Computed values

Compound	System	Method	Remark	Grafting density giving the lowest per-molecule energy (of 3.97, 4.54 and 5.29) [molecules/nm²]
bare Ru(0001) substrate	ordered monolayer of the thiol C2H6S (R-SH → RS* + ½ H2, R = ethyl)	rev-vdW-DF2	this kind of calculation missed its lab check	4.54